Calculated properties

With rev-vdW-DF2, we obtain for VCl₃ [R-3] a total magnetic moment per atom of 0.50 μ_B/atom.
Calculations on PdCrSe₄ [P2/m] with DFT-r2SCAN yield a total magnetic moment per atom of 0.44 μ_B/atom.
With PBEsol+SOC, we obtain for MgLaFe₂Sb₂ [P-3m1] a total magnetic moment per atom of 0.59 μ_B/atom.
With r2SCAN+rVV10, we obtain for TiMn2Se6 [P-3m1] (at 1 GPa) a total magnetic moment per atom of 0.67 μ_B/atom.